Simulation summary

Compound & Space group & System & Functional & Remark & Result \\
\hline
TiRu$_7$ & No. 225 & lattice fixed to that of TiCo$_7$ & DFT-r2SCAN & - & nearest-neighbor distance averaged over all atoms 2.521 Å; average distance from the Ru site to its 12 nearest neighbors 2.521 Å \\
Re$_3$Fe$_3$Ga$_2$ & No. 47 & lattice fixed to that of Mn$_3$Fe$_3$Ga$_2$ & DFT-PBEsol & - & nearest-neighbor distance averaged over all atoms 2.462 Å; average distance from the Re site to its 12 nearest neighbors 2.557 Å \\
HfTiMo$_2$N$_2$ & No. 6 & [001], [010] shear strain component = +6.75% & DFT-r2SCAN & - & nearest-neighbor distance averaged over all atoms 2.075 Å; d$_{min}$(N–first shell) 2.058 Å; longest center-to-vertex distance in the N coordination polyhedron 2.219 Å \\
NbV$_2$As & No. 63 & lattice fixed to that of NbV$_2$P & DFT-r2SCAN & - & nearest-neighbor distance averaged over all atoms 2.454 Å; average distance from the As site to its 9 nearest neighbors 2.483 Å \\
HfPdNiGa & No. 216 & lattice fixed to that of TiPdNiGa & DFT-r2SCAN & - & nearest-neighbor distance averaged over all atoms 2.616 Å; average distance from the Hf site to its 8 nearest neighbors 2.616 Å \\
SrPb5Te6 & C2/m & +3% biaxial strain in the (001) plane, other dimensions held & DFT-HSE06 & - & nearest-neighbor distance averaged over all atoms 3.300 Å; d$_{min}$(Sr–first shell) 3.379 Å; longest center-to-vertex distance in the Sr coordination polyhedron 3.387 Å \\
Fe$_2$Co$_2$Pd$_4$As$_3$P & No. 42 & [010], [001] shear strain component = +1.2% & DFT-r2SCAN & - & nearest-neighbor distance averaged over all atoms 2.280 Å; d$_{min}$(P–first shell) 2.179 Å; longest center-to-vertex distance in the P coordination polyhedron 2.316 Å \\
BiHf$_5$N$_4$ & No. 12 & lattice fixed to that of ScHf$_5$N$_4$ & DFT-r2SCAN & - & nearest-neighbor distance averaged over all atoms 2.092 Å; average distance from the Bi site to its 6 nearest neighbors 2.585 Å \\
SnSiO$_4$ & No. 149 & (0001)-plane biaxial strain: -1.5% & DFT-r2SCAN & doubtful: the cell's symmetry or starting geometry may have kept it from a lower structure & nearest-neighbor distance averaged over all atoms 1.751 Å; d$_{min}$(Si–first shell) 1.600 Å; longest center-to-vertex distance in the Si coordination polyhedron 1.605 Å \\
Al$_2$GaInSb$_4$ & P222, orthorhombic & +3.38% shear strain between [010] and [100] & DFT-r2SCAN & - & nearest-neighbor distance averaged over all atoms 2.830 Å; d$_{min}$(Al–first shell) 2.771 Å; longest center-to-vertex distance in the Al coordination polyhedron 3.186 Å \\
AlB$_3$N$_3$Sb & No. 187 & lattice fixed to that of AlB$_3$N$_3$As & r²SCAN+rVV10 & - & nearest-neighbor distance averaged over all atoms 1.821 Å; average distance from the Sb site to its 3 nearest neighbors 1.821 Å \\
V4Pd3Pt & Fmm2 & on the lattice of Ti4Pd3Pt & DFT-r2SCAN & - & nearest-neighbor distance averaged over all atoms 2.774 Å; average distance from the V site to its 12 nearest neighbors 2.798 Å \\
MgGa$_2$GeO$_6$ & No. 146 & lattice fixed to that of MgGa$_2$SnO$_6$ & DFT-r2SCAN & - & nearest-neighbor distance averaged over all atoms 1.959 Å; average distance from the Ge site to its 6 nearest neighbors 1.946 Å \\
RbClF$_6$ & No. 166 & lattice fixed to that of KClF$_6$ & DFT-HSE06 & - & nearest-neighbor distance averaged over all atoms 1.932 Å; average distance from the Rb site to its 12 nearest neighbors 3.080 Å \\
Hf$_3$ZrNi$_4$Ga$_2$Sb$_2$ & No. 5 & uniaxial ε_[001] = +2.4%, ε$_⊥$ = 0 & DFT-HSE06 & - & nearest-neighbor distance averaged over all atoms 2.564 Å; d$_{min}$(Sb–first shell) 2.582 Å; longest center-to-vertex distance in the Sb coordination polyhedron 2.600 Å \\
CsPtF$_6$ & No. 166 & uniaxial ε_[1-100] = -3%, ε$_⊥$ = 0 & DFT-r2SCAN & - & nearest-neighbor distance averaged over all atoms 2.037 Å; d$_{min}$(Cs–first shell) 2.949 Å; longest center-to-vertex distance in the Cs coordination polyhedron 3.235 Å \\
PtZn2Sn & P63/mmc & on the lattice of PtZn2Ge & DFT-r2SCAN & - & nearest-neighbor distance averaged over all atoms 2.519 Å; average distance from the Sn site to its 3 nearest neighbors 2.480 Å \\
zinc bromide (ZnBr$_2$) & - & two-dimensional crystal & DFT-PBEsol & - & nearest-neighbor distance averaged over all atoms 2.599 Å; out-of-plane distance between the outermost atoms 2.948 Å; unit-cell edge length a 3.708 Å; average distance from the Br site to its 3 nearest neighbors 2.599 Å \\
Ti$_8$Ir$_3$Cu$_5$ & No. 99 & lattice fixed to that of Ti$_8$Co$_3$Cu$_5$ & DFT-r2SCAN & - & nearest-neighbor distance averaged over all atoms 2.553 Å; average distance from the Ir site to its 14 nearest neighbors 2.783 Å \\
Ag$_2$HgGeS$_4$ & No. 31 & lattice fixed to that of Ag$_2$HgGeSe$_4$ & DFT-r2SCAN & - & nearest-neighbor distance averaged over all atoms 2.420 Å; average distance from the S site to its 4 nearest neighbors 2.597 Å \\
α-cadmium diphosphide & - & under biaxial strain of +2% in the (100) plane, other dimensions fixed & DFT-HSE06 & - & nearest-neighbor distance averaged over all atoms 2.319 Å; d$_{min}$(Cd–first shell) 2.598 Å; longest center-to-vertex distance in the Cd coordination polyhedron 2.663 Å \\
alpha-PbO2-type germanium dioxide & - & under biaxial strain of -3% in the (010) plane, other dimensions fixed & DFT-HSE06 & - & nearest-neighbor distance averaged over all atoms 1.824 Å; d$_{min}$(Ge–first shell) 1.824 Å; longest center-to-vertex distance in the Ge coordination polyhedron 1.913 Å \\
W3Se3S2Te & Cm & +4.5% shear strain between [100] and [010] & HSE06+D3 & - & nearest-neighbor distance averaged over all atoms 2.455 Å; d$_{min}$(Se–first shell) 2.495 Å; longest center-to-vertex distance in the Se coordination polyhedron 2.546 Å \\
indium monosulfide (InS) & No. 58 & uniaxial ε_[001] = +1.5%, ε$_⊥$ = 0 & DFT-HSE06 & - & nearest-neighbor distance averaged over all atoms 2.516 Å; d$_{min}$(In–first shell) 2.516 Å; longest center-to-vertex distance in the In coordination polyhedron 2.808 Å \\